According to DFT (PBEsol), the band of the O-H stretch of weakly hydrogen-bonded OH bonded to Si (one mode per cell) at the reacting site after the step O-H* + Si(nPr)Cl3 → O-Si(nPr)Cl2* + HCl on amorphous SiO2 with 4.1 OH per nm² (1.5 nm² cell) (remark: not checked against measurements; one small patch, and a learned potential made the glass; the product may have lower forms; rough, from few k-points) has an I_IR per cell (in-plane, x + y) of 1400 km/mol.

According to rev-vdW-DF2, the band of the bend of SiH bonded to three Si (2 modes per cell) at the reacting site after the step SbH3(g) → SbH2* + H* (at the two atoms of one dimer (bare Si and bare Si)) on clean Si(001)-(2×1) surface (cell area 2.4 nm²) (remark: not checked against measurements; the product may have lower forms) has an integrated IR absorption intensity per cell, polarised along the surface normal of 0.4 km/mol.